{"compound": "alpha-tin", "space_group": "Fd-3m", "method": "PBEsol", "electronic density of states near the Fermi level (within about 0.2 eV) [states/eV per atom]": 0.068, "Hill shear modulus [GPa]": 22.16, "Hill Young's modulus EH [GPa]": 56.54, "C11 [GPa]": 62.48, "C12 [GPa]": 31.72, "C44 [GPa]": 28.31, "experiment": "C11 69 GPa (gray tin, 300 K), C12 29 GPa (diamond), C44 36 GPa (gray tin (α), single crystal); Sn (I41/amd): shear modulus 21 GPa (polycrystal, rolled); Sn (β, I41/amd): Young's modulus 54 GPa"}